Calculated properties

At the PET-MAD-S 1.6 (machine-learned potential) level, a N atom occupying a S lattice site (NS) in Sc2S [P6_3mc] (1 of 8 replaced) shows an energy of substitution of 0.36 eV. At the PET-OMAD-S+D3(BJ) (machine-learned potential) level, a Zn atom occupying an In lattice site (ZnIn) in chalcopyrite silver indium sulfide (1 of 8 replaced) shows an energy of substitution of 0.16 eV. According to optB88-vdW, a Sb atom occupying a Sn lattice site (SbSn) (site 1 of 4) in Sn4GeS4Se [Cm] (1 of 12 replaced) (remark: doubtful: it includes the strain energy of another functional's geometry) has an energy of substitution of 1.19 eV. According to r2SCAN+rVV10, a Se atom occupying a Ge lattice site (SeGe) in beta-germanium nitride (1 of 18 replaced) has an energy of substitution of 5.61 eV. At the HSE06 level, a Pb atom occupying a Mo lattice site (PbMo) (8-fold site) in Mo5Ge3C [P6_3/mcm] (1 of 20 replaced) shows an energy of substitution of 4.20 eV. According to r²SCAN, Sn substituting for Al (site 1 of 2) in GaAl3P4 [Pmm2] (1 in 12) (remark: doubtful) has an energy of substitution of 2.50 eV. At the r²SCAN level, a Na atom occupying a Cd lattice site (NaCd) in Cd2GeAs4 [Pnma] (1 of 8 replaced) shows an energy of substitution of -0.09 eV. At the r2SCAN+rVV10 level, Sc substituting for Ni in Ni3In [Pm-3m] (1 in 24) shows an energy of substitution of -0.60 eV.